DFT results

formula & symmetry & method & calculated E$_{g}$^dir [eV] \\
\hline
cubic K2NaRhF6 & No. 225 & DFT-HSE06 & 4.532 \\
antifluorite dirubidium oxide & Fm$\bar{3}$m, no. 225 & DFT-PBE & 1.885 \\